Computed values

Crystal & Space group & Functional & Absolute difference between majority- and minority-spin VBM energies [eV] & Opposite-spin CBM relative to the overall CBM [eV] \\
\hline
Y$_{6}$RhBr$_{10}$ & P$\bar{1}$ & r2SCAN+rVV10 & 0.07 & 0.60 \\
CoMoF$_{6}$ & R$\bar{3}$ & r2SCAN+U & 1.61 & 1.26 \\